DFT results

1. Ti2ZnN MAX phase, vanadium atom occupying a titanium lattice site, 1 in every 16 substituted: SevenNet-0 (machine-learned potential) substitution energy E_sub 1.05 eV